r2SCAN run on Li4Np3VSe8 (R-3m) finished: Bader volume averaged over Li sites = 4.1 Å3, Bader volume averaged over Np sites = 20.9 Å3, Bader volume averaged over V sites = 13.0 Å3, Bader volume averaged over Se sites = 34.5 Å3
r2SCAN run on Mg3MnSe4 (P2/c) finished: Bader volume averaged over Mg sites = 6.1 Å3, Bader volume averaged over Mn sites = 12.5 Å3, Bader volume averaged over Se sites = 33.2 Å3
r2SCAN run on L12 Mn3Ir (Pm-3m) finished: Bader volume averaged over Mn sites = 11.5 Å3, Bader volume averaged over Ir sites = 21.0 Å3
r2SCAN run on Ag3Sc3ZrSe8 (R-3m) finished: Bader volume averaged over Ag sites = 19.6 Å3, Bader volume averaged over Sc sites = 10.8 Å3, Bader volume averaged over Zr sites = 13.4 Å3, Bader volume averaged over Se sites = 30.5 Å3
r2SCAN+rVV10 run on BaAgBiCl6 (P-31c) finished: Bader volume averaged over Ag sites = 20.6 Å3, Bader volume averaged over Ba sites = 28.0 Å3, Bader volume averaged over Bi sites = 20.4 Å3, Bader volume averaged over Cl sites = 32.4 Å3
r2SCAN run on Y4Zn2In5 (P2/m) finished: Bader volume averaged over Y sites = 17.5 Å3, Bader volume averaged over Zn sites = 22.7 Å3, Bader volume averaged over In sites = 30.9 Å3
r2SCAN run on ThCo2Si2 (I4/mmm) finished: Bader volume averaged over Th sites = 20.4 Å3, Bader volume averaged over Co sites = 13.6 Å3, Bader volume averaged over Si sites = 15.4 Å3
r2SCAN run on HfMo5 (Cmmm) finished: Bader volume averaged over Hf sites = 13.6 Å3, Bader volume averaged over Mo sites = 16.9 Å3